Simulation summary

When Zn at a substitutional site in elemental silicon (charge -1, spin 1/2, about Cs symmetry, nucleus: Si with 4 Si at 2.36 to 2.37 Å, 3.81 Å from the atom with the most spin, mean of 2 alike) is calculated with HSE06 hybrid DFT, the local spin population from Voronoi analysis is 0.033 electrons, the integrated s spin density inside the atomic PAW sphere is 0.002 electrons, the p-orbital spin population in the atom's PAW sphere is 0.014 electrons and the N$_{d}$↑ − N$_{d}$↓ in the atom's PAW sphere is 0.001 electrons.